Computed values

monoclinic Cs4Pb4I3Cl9 (#6), +2% biaxial strain in the (100) plane
functional: DFT-PBEsol
electron band mass: 0.81 mₑ

monoclinic C18H8N4O2 (#12)
functional: rVV10
remark: doubtful
electron band mass: 1.32 mₑ

tetragonal AgHg2AlS4 (#121)
functional: DFT-r2SCAN
electron band mass: 0.14 mₑ

monoclinic BeSnPSb (#9)
functional: SCAN
remark: doubtful: the gap is so narrow that the bands may be inverted
electron band mass: 0.30 mₑ

monoclinic In2TaNbO8 (#3)
functional: DFT-PBEsol
electron band mass: 1.16 mₑ

rhombohedral Lu3BiO6 (#148)
functional: DFT-r2SCAN
electron band mass: 2.35 mₑ

BaTa2Se2S4 (Cm), at 1 GPa
functional: DFT-HSE06
electron band mass: 1.02 mₑ

trigonal Ga4Al4TeSe7 (#156), +0.75% biaxial strain in the (0001) plane
functional: rev-vdW-DF2
electron band mass: 0.13 mₑ

orthorhombic GeH3BrClF (#62)
functional: r²SCAN+D3(BJ)
electron band mass: 2.72 mₑ

tetragonal Mg2AuInS4 (#121), +3% biaxial strain in the (001) plane
functional: DFT-PBEsol
electron band mass: 0.16 mₑ

monoclinic germanium tetrachloride (#15)
functional: rev-vdW-DF2
electron band mass: 1.03 mₑ

monoclinic SrCaP4O8 (#8)
functional: rev-vdW-DF2
electron band mass: 0.93 mₑ

rhombohedral Ba2SnI6 (#166)
functional: rev-vdW-DF2
electron band mass: 0.46 mₑ

orthorhombic NaB6C (#38), +2% biaxial strain in the (001) plane
functional: DFT-PBEsol
electron band mass: 0.35 mₑ

BaAlGeH (P3m1), +0.5% uniaxial strain along [0001]
functional: DFT-PBEsol
electron band mass: 0.25 mₑ

ZnAlSbSe (R3m)
functional: WC
remark: doubtful: the gap is so narrow that the bands may be inverted
electron band mass: 0.08 mₑ